Task: estimate the ωB97X-D3(BJ) result for gaseous SeF5 (name: selenium pentafluoride).
Answer: Hirshfeld charge on the Se atom 0.71 e, least positive Hirshfeld charge on one F atom -0.15 e, most positive Hirshfeld charge on one F atom -0.10 e, Hirshfeld spin population on the Se atom 0.40, lowest Hirshfeld spin population on one F atom -0.01 and highest Hirshfeld spin population on one F atom 0.15